Calculated properties

formula & space group & system & theory & remark & result \\
\hline
LiZn$_{2}$GaCd & I-4m2, #119 & - & PBEsol & - & electronic density of states near the Fermi level (within about 0.2 eV) 0.424 states/eV per atom \\
TiHfAu & P4/nmm, #129 & - & SevenNet-0 (machine-learned potential) & doubtful: it relaxed to a cell whose proportions differ from the given one's by over 8% & B$_{0}$ 129 GPa \\
NaBaTi$_{2}$O$_{6}$ & P4/mmm, #123 & - & LDA & - & cell volume per atom 12 Å3/atom \\
Si3C & Pmn21 & -0.5% biaxial strain in the (100) plane & Tersoff (force field) & - & cell volume per atom 14 Å3/atom \\
PbGeSi$_{3}$ & R3m, #160 & with the lattice vectors of SnGeSi$_{3}$ & PBEsol & - & frequency of the lowest Γ-point optical mode (negative values denote imaginary frequencies) 29.72 1/cm \\
Zr$_{2}$MoAu & Fm-3m, #225 & - & RPA@r2SCAN & - & formation enthalpy -0.2 eV per atom \\
HfNi$_{2}$Si$_{2}$ & I4/mmm, #139 & at 20 GPa & HSE06 & - & frequency of the lowest Γ-point optical mode (negative values denote imaginary frequencies) 171.6 1/cm \\
MgAgSeSO$_{6}$ & Cm, #8 & - & SevenNet-l3i5 (machine-learned potential) & doubtful: the cell and its end members may not have kept one structure & enthalpy of mixing ΔH$_{mix}$ from the C2/m end members MgAgSe$_{2}$O$_{6}$ and MgAgS$_{2}$O$_{6}$ 24.23 meV atom⁻¹ \\
ZrTi$_{2}$ZnIn$_{2}$ & I4/mmm, #139 & - & LDA & doubtful: it includes the strain energy of another functional's geometry & formation enthalpy -0.3 eV per atom \\
AlPTeSe$_{3}$ & P1, #1 & - & PBEsol+D3 & without LO-TO splitting & maximum zone-center phonon frequency (no LO-TO splitting) 398 1/cm \\
HfSi$_{2}$ & P6$_{4}$22, #181 & - & PBEsol+SOC & - & electronic density of states near the Fermi level (within about 0.2 eV) 0.369 states/eV per atom \\
ordered AlP$_{0.25}$As$_{0.75}$ & I-42m, #121 & - & PBEsol & - & polycrystalline transverse sound velocity 3.474 km/s; elastic Debye temperature θ$_{D}$ 409.1 K \\